First-principles data

GaAl3AsSb3 in P3m1, +2.4% uniaxial strain along [0001], other dimensions held
functional: PBEsol
E_strain: 5.582 meV atom⁻¹
axial stress under uniaxial loading (tensile positive): 2.684 GPa